a single gas-phase pair of neutral Si and Rh atoms (lowest electronic state found, relative to the separate atoms) was studied in scalar-relativistic r²SCAN (remark: not checked against measurements), where its interatomic potential at 0.5 Å equals 1177.5 eV, its interatomic potential at 0.6 Å equals 672.0 eV, its interatomic potential at 0.7 Å equals 407.0 eV, its interatomic potential at 0.8 Å equals 253.8 eV, its interatomic potential at 0.9 Å equals 158.1 eV and its interatomic potential at 1 Å equals 96.28 eV.
Mo in place of one Rh atom in the top plane of the Rh(110) surface was studied in r²SCAN+rVV10 on rescaled rev-vdW-DF2 geometries (remark: the same calculation in rev-vdW-DF2 missed its lab check on pure metals), where its formation energy of substitutional Mo on the Rh site (referenced to the elemental solids) equals -0.61 eV and its E_segr from a like site at 5.2 Å depth to this site (negative if exothermic) equals 0.42 eV.
Within transition-state theory on PBEsol with r²SCAN+rVV10's prefactor, a single W adatom on a WSe2 monolayer (remark: the same calculation in r2SCAN+rVV10 missed its lab check on barriers; the adatom is metastable, as it's lower once it enters or rearranges the surface) is found to have an adatom hop rate per path along the easy diffusion direction at 25 °C of 99000 s⁻¹, an adatom hop rate per path along the easy diffusion direction at 100 °C of 3.4e+06 s⁻¹, an adatom hop rate per path along the easy diffusion direction at 250 °C of 2e+08 s⁻¹ and an adatom hop rate per path along the easy diffusion direction at 400 °C of 1.8e+09 s⁻¹.
Within DFT-r2SCAN, near-interface Si dangling bond (back bonds: 2 Si, 1 O) in a ZrO2/SiO2/Si(001) stack (0.6 Å into the Si from interface 1, the upper (001) face of Si against SiO2) (remark: one site in one model; the same calculation in HSE06 failed its lab check) is found to have a (+1/0) charge transition level above the Si VBM of 0.12 eV.
Within rev-vdW-DF2, an ordered monolayer of the thiol C12H10S (R-SH → RS* + ½ H2, R = biphenyl-4-yl) on adsorbate-free Ag(111) surface (4.63 molecules per nm², 2 per cell) (remark: not checked against measurements) is found to have a substrate work function before coating of 4.76 eV.
Within harmonic transition-state theory on r²SCAN+rVV10//rev-vdW-DF2, the elementary step CCHCH2CO* + O* → CCHCHCO* + OH* on Ru(0001) (remark: the same calculation in rev-vdW-DF2 missed its lab check on barriers) is found to have a log10 of the forward rate constant in site⁻¹ s⁻¹ at 200 °C and unit coverages of -0.3, a log10 of the forward rate constant in site⁻¹ s⁻¹ at 300 °C and unit coverages of 2.1, a log10 of the forward rate constant in site⁻¹ s⁻¹ at 400 °C and unit coverages of 3.8 and a log10 of the reverse rate coefficient in s⁻¹ per surface site at 300 °C, for unit coverages of the reacting species of 3.9.
the dissociation step *CHCCHC → *CCHC + *CH on the (111) facet of Ni was studied in harmonic transition-state theory on r²SCAN+rVV10//rev-vdW-DF2 (remark: the same calculation in rev-vdW-DF2 missed its lab check on barriers), where its decadic logarithm of the forward rate coefficient in s⁻¹ at 200 °C equals -1.7, its decadic logarithm of the forward rate coefficient in s⁻¹ at 300 °C equals 0.9, its decadic logarithm of the forward rate coefficient in s⁻¹ at 400 °C equals 2.7 and its log10 of the reverse rate coefficient in s⁻¹ per surface site at 300 °C, for unit coverages of the reacting species equals 5.8.
The reaction O-Hf(NEtMe)3* + H2O → O-Hf(NEtMe)2(OH)* + HNEtMe (co-reactant's ligand exchange; following O-H* + Hf(NEtMe)4 → O-Hf(NEtMe)3* + HNEtMe; the grafted Hf is bonded to two O and one OH of the surface) on hydroxylated monoclinic-phase ZrO2 (001), bridging OH site density 7.5 per nm² (1.07 nm² cell) was studied in rev-vdW-DF2//r²SCAN+rVV10 (remark: not checked against measurements), where its reactant adsorption energy (negative if bound) equals -0.82 eV, its reaction energy from separated reactants to separated products equals -0.70 eV, its reaction energy at the most stable site found, from separated reactants to separated products equals -1.22 eV, its reaction energy excluding product desorption (separated reactants to adsorbed products) equals -1.18 eV and its energy of desorption of the gaseous product equals 0.48 eV.
The reaction Ru(tmm)(CO)3 → Ru(tmm)(CO)2* + CO (Ru(tmm)(CO)3 = tricarbonyl(trimethylenemethane)ruthenium) at a full inhibitor layer of trimethoxy(propyl)silane (bound by Si(nPr)(OMe)3 + H* → SiC5H13O2* + CH4O; 1.6 per nm²) on amorphous Ta2O5 surface bearing 4.7 OH groups per nm² (1.27 nm² cell) was studied in r²SCAN+rVV10 (remark: an unconfirmed saddle; one patch of a glass that a learned potential made; the slab has a lower form), where its TS bond length of the reacting Ru–O pair equals 2.71 angstrom and its TS bond length of the reacting Ru–C pair equals 2.65 angstrom.
Within HSE06-D3(BJ)//r²SCAN+rVV10, the reaction Ca* + F* + SiBr4(g) → CaBr* + SiFBr3(g) at a top Ca atom (originally bonded to 7 F) on (111)-oriented CaF2 surface (1.52 nm² cell) (remark: not checked against measurements) is found to have an energy change on ligand uptake of -0.85 eV.
the reaction SiI* + H* → HI* + Si* on Si-terminated TaSi2(10-12) was studied in harmonic transition-state theory on r²SCAN+rVV10//rev-vdW-DF2 (remark: the same calculation in rev-vdW-DF2 missed its lab check on barriers; the saddle is mainly another motion than the bond's breaking), where its log10 of the forward rate constant in site⁻¹ s⁻¹ at 200 °C and unit coverages equals -7.8, its log10 of the forward rate constant in site⁻¹ s⁻¹ at 300 °C and unit coverages equals -3.9, its log10 of the forward rate constant in site⁻¹ s⁻¹ at 400 °C and unit coverages equals -1.1 and its log10 of the reverse rate coefficient in s⁻¹ per surface site at 300 °C, for unit coverages of the reacting species equals 8.8.
Within PBEsol on HSE06 geometries, Ti at an interstitial site in 4H-SiC in P6_3mc (4H polytype, charge +1, spin 3/2, about C3v symmetry, nucleus: Si with 4 C at 1.79 to 1.98 Å and 1 Ti at 2.22 Å, 2.22 Å from the atom with the most spin, mean of 3 alike) (remark: the isotropic part lacks core polarization) is found to have a ²⁹Si isotropic hyperfine coupling constant of -9.09 MHz and an anisotropic HF interaction constant b for ²⁹Si (defined by A∥ = a + 2b) of -1.87 MHz.
Within r²SCAN+rVV10, Pca2₁ ZrO2 with 6.25% Gd on cation sites, compensated by vacancies on 1.56% of O sites ((111) film at -1% biaxial strain, one quasi-random Zr30Gd2O63 cell, uniform polarization reversal with the polar and spacer layers swapping roles) is found to have a mean distance moved by the anions relative to the cations of 0.538 angstrom and a path-averaged Z* per anion of -1.99 e.
An O atom (bonded to 3 In and 1 Ga; to 2 In and 1 Ga without the defect; 2.70 Å from the defect) at interstitial H (charge -1; as H on metal; nearest metals Zn at 1.7 Å, In at 1.9 Å, In at 3.4 Å, Zn at 3.5 Å and Ga at 3.5 Å) in amorphous InGaZnO4 of low density (4.75 g/cm³) was studied in LAK on r²SCAN geometries (remark: such values missed their lab check; a learned potential made the glass; usually not the lowest form at this charge; includes a lasting rearrangement of the glass), where its ¹⁷O C_Q equals -4.20 MHz.
Within optB88-vdW//rev-vdW-DF2, atomic Cl adsorbed on Si-terminated CoSi2(111) (remark: the same calculation in rev-vdW-DF2 missed its lab check on binding energies) is found to have a harmonic Gibbs free energy of adsorption at 10 Pa and 200 °C of -2.16 eV, a harmonic Gibbs free energy of adsorption at 10 Pa and 300 °C of -1.95 eV and a harmonic Gibbs free energy of adsorption at 10 Pa and 400 °C of -1.74 eV.
Within DFT (LDA), tetragonal (P42/nmc) HfO2 with In on 18.8% of the cation sites and compensating vacancies on 4.69% of the O sites (stress-free, one quasi-random Hf26In6O61 cell) (remark: the same calculation in r2SCAN+rVV10 missed its lab check; the tetragonal cell is distorted, and is tetragonal only on average) is found to have a total energy relative to the ferroelectric orthorhombic phase (Pca21) of -28.2 meV per formula unit.
aqueous-phase [VF(H2O)5]+ (octahedral, quartet) was studied in B3LYP-D4/C-PCM with 12 explicit outer waters, where its av. V–F bond distance equals 2.095 angstrom, its mean V–O(H2O) bond length equals 2.182 angstrom, its number of hydrogen bonds donated to outer-sphere water molecules equals 10 and its H-bond count with outer waters (solute as acceptor) equals 7.
Within HSE06 ΔSCF on r²SCAN+rVV10 geometries, an O atom (bonded to Mo) of intact adsorbed MoOCl4 on dehydrated a-SiO2 surface carrying free OH groups (1.4 per nm²) alongside strained, exposed Si atoms (coverage 0.69 per nm²) (remark: its lab check passed, but had no case like this; one small patch, and a learned potential made the glass; the surface is metastable, as it has a lower form; at best metastable, as a reacted form is lower; less sure, as electrons probably drifted into a level that the hole pulls down) is found to have an O 1s core ionization energy (relative to the vacuum level of the surface with no adsorbate, calibrated using one experimental peak) of 538.78 eV and a binding energy offset of the oxygen 1s photoemission peak from the substrate's own peak of 0.62 eV.
Within DFT-r2SCAN, an O atom (bonded to 1 In and 3 Zn; 3.18 Å from the defect) at an O vacancy holding one H (charge +1; as H on metal; the missing O was bonded to 1 In and 3 Zn; nearest metals Zn at 1.6 Å, Zn at 2.3 Å, In at 2.3 Å, Zn at 2.9 Å and Zn at 3.6 Å) in amorphous In-Zn mixed oxide with a molar In-to-Zn ratio of 1:2 (remark: such values missed their lab check; a learned potential made the glass; includes a lasting rearrangement of the glass) is found to have a ¹⁷O C_Q of 2.11 MHz and an EFG asymmetry parameter η of 0.63.
anatase-phase TiO2 in which hafnium replaces 1 of the titanium atoms in 8 formula units ((001) film at +2% biaxial strain, space group P2, the ideal anatase cell's axes a ≤ b, single domain at 0 K and fixed strain) was studied in r²SCAN+rVV10 with PBEsol's Born charges and ε∞ (remark: this method missed its lab check; the cell is polar, so this may be a frozen ferroelectric's response), where its large-signal out-of-plane permittivity over ±1 MV/cm equals 31.5, its change in out-of-plane polarization from 0 to 1 MV/cm equals 2.70 μC cm⁻² and its energy stored per unit volume at a through-thickness field of 1 MV/cm equals 1.35 J/cm³.
CH3CCH2(a) → CH2CCH2(a) + H(a) on the Al-terminated (100) face of RuAl was studied in harmonic transition-state theory on RPBE//rev-vdW-DF2, where its decadic logarithm of the forward rate coefficient in s⁻¹ at 200 °C equals -1.1, its decadic logarithm of the forward rate coefficient in s⁻¹ at 300 °C equals 1.2, its decadic logarithm of the forward rate coefficient in s⁻¹ at 400 °C equals 2.8 and its log10 of the reverse rate coefficient in s⁻¹ per surface site at 300 °C, for unit coverages of the reacting species equals 3.1.
Within B2GP-PLYP-D3(BJ)//ωB97X-D3(BJ), the gas-phase dissociative electron attachment e⁻ + TaMe3 → TaMe2⁻ + CH3 (remark: not checked against measurements; a ground state's spin is unsure; spin-contaminated) is found to have a 0 K thermochemical limit for the reaction of 2.68 eV.
CH3NHC on Al/Co-terminated CoAl(110) was studied in rev-vdW-DF2, where its minimum adsorbate–surface C–Co distance equals 1.85 angstrom, its minimum adsorbate–surface C–Al distance equals 2.44 angstrom, its largest C-N bond length inside the adsorbate equals 1.46 angstrom, its nitrogen–hydrogen bond length in the adsorbate equals 1.02 angstrom and its carbon–hydrogen bond length in the adsorbate equals 1.10 angstrom.
Within HSE06 on r²SCAN geometries, an O atom (neighbours Ga at 1.89 Å (which has 4 O), Zn at 1.99 Å (4 O), Zn at 2.02 Å (4 O), In at 2.34 Å (5 O); 2.91 Å from the defect) at an O vacancy (charge +1; the missing O was bonded to 1 In, 1 Ga and 1 Zn; nearest metals In at 1.9 Å, Zn at 2.2 Å, Ga at 2.8 Å, Zn at 3.1 Å and Zn at 3.3 Å) in amorphous In-Ga-Zn oxide (In:Ga:Zn = 1:1:4) (remark: a learned potential made the glass; it may ionize in a larger cell; this form is never the stable one in HSE06) is found to have a local s spin magnetization inside the PAW sphere of 0.013 electrons and a spin-up minus spin-down p occupancy of the atom's PAW sphere of 0.034 electrons.